First-principles data

Mn2Fe2PtNi11 [P2/m] | r²SCAN | density of states within about 0.4 eV of the Fermi energy 0.505 states/eV per atom | spin polarization near the Fermi level -40.95 % | maximum local spin moment 3.667 Bohr magnetons